SiGe (Pm), Ga substituting for Si (next to 4 Ge), 1 in 16 by PET-OMAD-S (machine-learned potential) → ΔE_sub 0.10 eV
In2Al2AsSb3 (No. 6), point defect Ge(As) (site 1 of 2), 1 in 4 by DFT-r2SCAN → ΔE_sub 1.35 eV
Na3AsSe3 (No. 198), point defect P(As), 1 in 4 by DFT-PBEsol → ΔE_sub 0.09 eV
CaMgF4 (calcium magnesium fluoride) (No. 65), point defect Ag(Mg), 1 in 4 by DFT-PBE → ΔE_sub 7.13 eV